Within B3LYP-D4/C-PCM with no outer waters, aqueous [Y(C6H5O7)(H2O)5] (dodecahedral, singlet, ligand bound by 1 alcohol OH and 2 carboxyl O, protonated at coordinated alcohol O; ligand, in any protonation state: citrate) is found to have a shortest bond length from Y to the ligand's carboxyl O of 2.294 Å, a longest bond length from Y to the ligand's carboxyl O of 2.299 Å, a bond length from Y to the ligand's alcohol OH of 2.382 Å, a shortest bond length from Y to water of 2.402 Å and a longest bond length from Y to water of 2.458 Å.